Calculated properties

derived from AMSET without the carriers' screening of phonons (r2SCAN's bands fitted to HSE06's, with spin-orbit coupling), and from the phonons' Boltzmann equation (r2SCAN) gives Ag2ZnIn2S5 (Cm) a dimensionless figure of merit at 900 K, optimized over hole concentration, with the phonon thermal conductivity scaled from 300 K of 0.73.